Crystal; Symmetry; System; Method; Remark; Top optical phonon [cm⁻¹]
La3Ga2; I4/mmm, #139; -; DFT (PBEsol); without LO-TO splitting; 132
LaFeF6; Fm-3m, #225; (110)-plane biaxial strain: +1.6%, cell clamped out of plane; DFT (PBEsol); without LO-TO splitting; 563
HfPtCu2; P4/mmm, #123; -; SevenNet-0 (machine-learned potential); without LO-TO splitting; 168
PbSe2; Pa-3, #205; +1.2% biaxial strain parallel to (111); DFT-LDA; without LO-TO splitting; 260
MgRhZn; Amm2, #38; +3% biaxial strain parallel to (100); DFT (r2SCAN); without LO-TO splitting; 332
Ni3In2Te2; R-3m, #166; -; DFT (PBEsol); without LO-TO splitting; 300
NbNiSn; F-43m, #216; at 1.5 GPa; hybrid DFT (HSE06); without LO-TO splitting; 228
Co4Zn; I4/m, #87; at 12 GPa; PET-OMat-S (machine-learned potential); without LO-TO splitting; 292
Ca2PtInN; P4/mmm; -; PET-OMat-S (machine-learned potential); without LO-TO splitting; 745
ZnNb2B6; P6/mmm; -; DFT (PBEsol); without LO-TO splitting; 877
In2O; P63mc, #186; -; DFT (PBEsol); without LO-TO splitting; 230
ordered In0.2Ga0.8P0.2As0.8; R3m, #160; at 1 GPa; hybrid DFT (HSE06); without LO-TO splitting; 371
BaAu2P4; I4/mmm, #139; -; DFT (PBEsol); without LO-TO splitting; 445
Mo2Pb3Sb; Fmm2, #42; using the Mo2Sn3Sb cell parameters; DFT (PBEsol); without LO-TO splitting; 223
ordered AlP0.25As0.5Sb0.25; R3m, #160; at 1.5 GPa; DFT (PBEsol); without LO-TO splitting; 431
PdAlTe4; C2/m, #12; -2.4% biaxial strain parallel to (001); DFT (r2SCAN); without LO-TO splitting; 285
RbLiCdS2; I-4m2; -; DFT (PBEsol); without LO-TO splitting; 340
Lu2PbI2; R-3m, #166; -2.25% biaxial strain parallel to (0001); rVV10; without LO-TO splitting; 139
RbCdCl3; P63/mmc; -0.75% biaxial strain in the (10-10) plane; DFT (PBEsol); without LO-TO splitting; 259
ordered CdS0.2Se0.2Te0.6; R3m, #160; -1.6% uniaxial deformation along [0001]; DFT (r2SCAN); without LO-TO splitting; 273
TiSn2O6; P-31m, #162; -; LDA+U; without LO-TO splitting; 709
RhAlBr6; C2; -; r2SCAN+D3(BJ); without LO-TO splitting; 311
ordered Hf0.5Zr0.5SeTe; P-3m1, #164; -; optB88-vdW; without LO-TO splitting; 221
BaZnTe2O7; Ama2, #40; at 5 GPa; DFT (r2SCAN); without LO-TO splitting; 810